{"compound": "monoclinic As1 P1 Si1 Zn1", "space_group": "Cc", "system": "germanium dopant on a silicon site (Ge_Si), substitution level 1/8", "method": "DFT-LDA", "substitution energy [eV]": 0.29}
{"compound": "beta-germanium nitride", "system": "antimony dopant on a germanium site (Sb_Ge), substitution level 1/12", "method": "PET-OMat-S (machine-learned potential)", "substitution energy [eV]": 2.84}
{"compound": "rhombohedral C2 Si1 Zr1", "space_group": "R3m", "system": "boron dopant on a carbon site (B_C) (next to 1 Si), biaxially strained by +3.6% in the ordered crystal's own (0001) plane, 1 out of 14", "method": "SevenNet-l3i5 (machine-learned potential)", "substitution energy [eV]": 1.38}
{"compound": "zinc-blende CdSe", "space_group": "F-43m", "system": "Al substituting for Cd, 1 in 16", "method": "RPBE", "remark": "doubtful: it includes the strain energy of another functional's geometry", "substitution energy [eV]": 0.35}